First-principles data

Formula & Symmetry & System & Functional & Result \\
\hline
InNaK2Cl6 & P21/c, #14 & - & HSE06 & calculated band gap Eg 5.1 eV \\
IrPb2AgO6 & R3, #146 & 193Ir Mössbauer resonance & r2SCAN & Ir IS vs. Ir metal 0.22 mm/s \\